2H-VSe2, neutral point defect O_i, 24 atoms/cell by SCAN0 => cell spin magnetic moment 6 Bohr magnetons, largest on-site spin moment 1.588 Bohr magnetons
monoclinic CaGe2O5, point defect Cu_Ge (4-fold site), site fraction 1/8 by MS0 => cell spin magnetic moment 3 Bohr magnetons, largest on-site spin moment 1.013 Bohr magnetons